Simulation summary

Crystal & Symmetry & Case & Method & Result \\
\hline
Fe2NiGa & F-43m & neutral Ni vacancy, 32-atom cell, from the pure elements & PBEsol & formation enthalpy 1.35 eV \\
ZrPtPd$_2$ & P4/mmm, #123 & - & r2SCAN & unit-cell edge length a 3.985 angstrom; c lattice constant 4.048 angstrom \\